Calculated properties

| compound | symmetry | functional | remark | result |
|---|---|---|---|---|
| GeHfO8Si2 | I-4m2 | DFT-r2SCAN | doubtful: it includes the strain energy of another functional's geometry | formation energy -2.74 eV/atom |
| AuCl4Li3 | I4/mmm | DFT-PBE | - | lattice constant a 5.185 Å; lattice constant c 11.43 Å; density 3.886 g/cm³; mean distance to the nearest neighbour 2.577 Å |